Computed values

transition-state theory with Eckart tunneling on ωB97M-V//ωB97X-D3(BJ) predicts that the gas-phase abstraction Ru(CH2CHCH2)2(cod) + OH → Ru(cyclo[CH2CH2CHCHCH2CHCHCH])(CH2CHCH2)2 + H2O (cod: 1,5-cyclooctadiene) (remark: not checked against measurements; overstated, as the saddle lies below the reactants) has a high-pressure-limit log₁₀(reaction efficiency per collision) at 100 °C of -2.8, a high-pressure-limit log₁₀(reaction efficiency per collision) at 200 °C of -2.9, a high-pressure-limit log₁₀(reaction efficiency per collision) at 300 °C of -3.0 and a high-pressure-limit log₁₀(reaction efficiency per collision) at 400 °C of -3.1.
transition-state theory with Eckart tunneling on ωB97M-V//ωB97X-D3(BJ) gives the gas-phase proton-transfer reaction W(NH$_2$)$_2$Br$_3$ + NH$_3$ → W(NH$_2$)$_3$Br$_2$ + HBr (remark: this method missed its lab check on rates; strong spin-orbit coupling is left out) a high-pressure-limit log₁₀(reaction efficiency per collision) at 100 °C of -5.7, a high-pressure-limit log₁₀(reaction efficiency per collision) at 200 °C of -5.5, a high-pressure-limit log₁₀(reaction efficiency per collision) at 300 °C of -5.3 and a high-pressure-limit log₁₀(reaction efficiency per collision) at 400 °C of -5.1.
transition-state theory with Eckart tunneling on ωB97M-V//ωB97X-D3(BJ) gives the ligand redistribution WH$_3$F$_3$(g) + SiH$_4$(g) → WH$_4$F$_2$(g) + SiH$_3$F(g) (remark: not checked against measurements) a high-pressure-limit log₁₀(reaction efficiency per collision) at 100 °C of -9.4, a high-pressure-limit log₁₀(reaction efficiency per collision) at 200 °C of -8.4, a high-pressure-limit log₁₀(reaction efficiency per collision) at 300 °C of -7.7 and a high-pressure-limit log₁₀(reaction efficiency per collision) at 400 °C of -7.1.
transition-state theory with Eckart tunneling on ωB97M-V//ωB97X-D3(BJ) gives the gas-phase ligand exchange Ir(hfac)(CO)2 + BH3 → IrH(CO)2 + BH2OC(CF3)(CHC(CF3)(O)) (hfac: hexafluoroacetylacetonate) (remark: not checked against measurements; overstated, as the saddle lies below the reactants) a high-pressure-limit log₁₀(reaction efficiency per collision) at 100 °C of -4.6, a high-pressure-limit log₁₀(reaction efficiency per collision) at 200 °C of -4.6, a high-pressure-limit log₁₀(reaction efficiency per collision) at 300 °C of -4.5 and a high-pressure-limit log₁₀(reaction efficiency per collision) at 400 °C of -4.4.